RPBE//rev-vdW-DF2 gives SiH₄(ads) → SiH₃(ads) + H(ads) on iPr-dad-precovered (0.6 nm⁻²) Ni/Si-terminated NiSi(111) (1.54 nm² cell, iPr-dad: 1,4-diisopropyl-1,4-diazabutadiene) a reverse activation barrier from the separately adsorbed products of 1.48 eV and an energy of the transition state relative to the gas-phase reactant of 0.44 eV.

ωB97M-V//r2SCAN+rVV10 predicts that EtOH adsorbed on bare amorphous Al2O3 (coverage 0.90 per nm², intact) (remark: not checked against measurements; one small patch, and a learned potential made the glass; at best metastable, as a reacted form is lower in r2SCAN+rVV10) has an adsorption energy (negative if bound) of -1.56 eV.

RPBE//rev-vdW-DF2 predicts that SiBrCH₃* → SiCH₃* + Br* on Si-terminated HfSi(210) (b < c < a) (remark: only an estimate, as no saddle converged; the top lies below the separated reactants or products) has an activation barrier from the adsorbed reactant of 0.06 eV.

r²SCAN gives Al on Ga's site next to interstitial O in InGaZnO4 (P2/m) (with its cations ordered, net spin 1 μB at charge -1 and 0 μB at charge -2, in a metastable form at charge -2) (remark: one charge is never the lowest (negative U); the pair isn't bound at some charges; such values missed their lab check) a relaxation energy (charge -1, from the geometry of charge -2) of 0.95 eV and a relaxation energy (charge -2, from the geometry of charge -1) of 1.56 eV.

r²SCAN gives an O atom (bonded to 2 In and 1 Zn; to 2 In and 2 Zn without the defect; 2.52 Å from the defect) at interstitial H (charge -1; as H on metal; nearest metals Zn at 1.8 Å, In at 1.8 Å, In at 2.7 Å, Zn at 3.3 Å and Zn at 3.3 Å) in non-crystalline In–Ga–Zn oxide with [In]:[Ga]:[Zn] = 3:2:1 (remark: such values missed their lab check; a learned potential made the glass; usually not the lowest form at this charge; the sign means little, as η is near 1) a quadrupole coupling C_Q of ¹⁷O of 4.48 MHz and a field-gradient asymmetry η of 0.97.

LC-ωPBE-D3(BJ)/SMD//B3LYP-D4 predicts that the aqueous cleavage of the Si-N bond of Si(NH2)3-NH2 (a cluster model of silicon nitride) by H3PO4 with H3O⁺ (3 further explicit waters, etchant at 1 mol/L, its parts already together, associative path) (remark: this method missed its lab check) has a Gibbs energy of the third transition state relative to the separated reactants (Si-O forms, 25 °C) of -91.3 kJ/mol and a Gibbs energy of the fifth intermediate relative to the separated reactants (adduct, 25 °C) of -199.7 kJ/mol.

HSE06 on r2SCAN geometries gives an In atom (bonded to 5 O; 3.64 Å from the defect) at interstitial H (charge +1; as a hydroxyl; nearest metals Zn at 2.3 Å, In at 2.6 Å, In at 2.7 Å, In at 2.8 Å and In at 3.0 Å) in amorphous InZnO_x (In/Zn = 2/1) (remark: such values missed their lab check, which had only other elements; a learned potential made the glass) a quadrupole coupling C_Q of ¹¹⁵In of 189 MHz.

r2SCAN+rVV10 predicts that polar orthorhombic (Pca21) Hf0.75Zr0.25O2 with Ge on 6.25% of the cation sites (stress-free, one quasi-random Hf23Zr7Ge2O64 cell, uniform polarization reversal through the tetragonal structure) has a mean travel of the anions relative to the cations of 0.485 Å and an effective charge of an anion over its travel of -1.92 e.

PBE0-D3(BJ)/SMD//B3LYP-D4 gives the oxidation of the Ge–Ge bond in the germanium cluster model Ge(OH)F₂–GeH₃ by peracetic acid in aqueous solution (3 further explicit waters, etchant at 1 mol/L, multistep oxidation) (remark: this method missed its lab check; B3LYP-D4 and ωB97M-V disagree, so the saddle may be misplaced; ωB97M-V's barriers for Ge and SiGe are far above those from measured etch rates) a Gibbs energy barrier at 25 °C (largest rise from the reactants or any minimum reached first) of 86.1 kJ/mol and a log10 of the Eyring rate per bond in s⁻¹ (25 °C, 1 mol/L of etchant) of -2.3.

harmonic transition-state theory on optB88-vdW//rev-vdW-DF2 predicts that the reaction Al(CH3)3Cl* → Al(CH3)3* + Cl* on Al-terminated θ-CuAl2(001) (remark: the same calculation in rev-vdW-DF2 missed its lab check on barriers) has a log10 of the forward rate constant in s⁻¹ (200 °C) of 6.2, a log10 of the forward rate constant in s⁻¹ (300 °C) of 7.1, a log10 of the forward rate constant in s⁻¹ (400 °C) of 7.7 and a log10 of the backward rate constant in s⁻¹ (300 °C, per site at unit coverages) of 5.6.

r2SCAN+rVV10 predicts that the reaction O-H* + BCl3 + NH3 → O-BCl2* + NH3·HCl (first ligand exchange) on α-cristobalite SiO₂(101) with a single-silanol density of 4.9 nm⁻² (1.63 nm² cell) (remark: this method missed its lab check on barriers; a higher saddle may lie on the way; the saddle covers only a later part of the step) has an activation barrier (from the start of the path) of 0.16 eV and a transition-state energy (relative to the separated reactants) of -2.36 eV.

PBE0-D3(BJ)/SMD//B3LYP-D4 gives the aqueous cleavage of the Si-N bond of Si(OSiH3)2(NH2)-NHSiH3 (a cluster model of silicon oxynitride) by HF with H3PO4 (3 further explicit waters, etchant at 1 mol/L, its parts already together, an alternative to the lowest path found, associative path) (remark: this method missed its lab check; a structure keeps a stray imaginary mode; ωB97M-V's Si-N barriers are far below those from measured etch rates) a Gibbs energy barrier at 25 °C (largest rise from the reactants or any minimum reached first) of 71.1 kJ/mol.

LAK on r2SCAN geometries predicts that an In atom (bonded to 6 O; to 7 O without the defect; 2.33 Å from the defect) at an O vacancy (charge 0; the missing O was bonded to 1 In and 2 Ga; nearest metals Ga at 1.5 Å, Ga at 1.6 Å, In at 2.3 Å, Zn at 2.9 Å and Zn at 2.9 Å) in non-crystalline In–Ga–Zn oxide with [In]:[Ga]:[Zn] = 1:2:1 (remark: such values missed their lab check, which had only other elements; a learned potential made the glass) has a quadrupole coupling C_Q of ¹¹⁵In of -138 MHz.

r2SCAN on r2SCAN+rVV10 geometries predicts that γ-polytype InSe (R3m) where Cd occupies 2% of the In sites, dopant density 3.4 × 10²⁰ cm⁻³ (bulk layered crystal, periodic array of neutral dopants, site beside 3 Se and 1 In (in its layer's upper half, along z), at the undoped r2SCAN+rVV10 lattice, site symmetry 3m) (remark: not checked against measurements; another form is close in energy, and other methods may prefer it) has a change from spin-orbit coupling in the Fermi level's depth in the band (undoped host with as many holes in rigid bands) of 0.012 eV.

HSE06 on r2SCAN+rVV10 geometries gives wurtzite GaN with Sr on 12.5% of the cation sites and Hf on 12.5% of the cation sites (stress-free, one quasi-random Ga36Sr6Hf6N48 cell, lowest unconstrained path found for polarization reversal in 48 formula units) (remark: not checked against measurements) a switching barrier of 61.1 meV per formula unit.

r²SCAN gives interstitial oxygen paired with interstitial oxygen in A-type La₂O₃ (charge -2, at a 6-fold site of O, C1 symmetry, local vibrational mode: the 5th highest of 6, mostly of atoms other than the defect's O and O) (remark: may lie within the host's longitudinal optical band) a share of the mode's kinetic energy (on an O 2.65 Å from the defect's O, the highest in share of 3 such) of 0.27, a share of the mode's kinetic energy (on an O 2.66 Å from the defect's O) of 0.12, a share of the mode's kinetic energy (on an O 2.65 Å from the defect's O, the 2nd highest in share of 3 such) of 0.10 and a share of the mode's kinetic energy (on an O 2.65 Å from the defect's O, the 3rd highest in share of 3 such) of 0.04.